Computed values

r2SCAN predicts that NH4LiBeF4 in Pna21 has a highest phonon frequency ω_max of 3464 1/cm, a highest zone-centre LO frequency of 3463 1/cm, an average phonon wavenumber of 901 1/cm, a ΘD from the first moment of the phonon DOS of 1729 K, a maximum phonon gap of 1474 1/cm and a ZPVE of 167.6 meV per atom.

HSE06 + spin-orbit coupling predicts that mobile electrons in germanium telluride (GeTe) in Pnma has a peak τ-scaled power factor σS²/τ at 600 K under the constraint abs(S) ≥ 100 μV K⁻¹ of 23 ×10¹⁰ W/(m K² s) and a peak τ-scaled power factor σS²/τ at 900 K under the constraint abs(S) ≥ 100 μV K⁻¹ of 52 ×10¹⁰ W/(m K² s).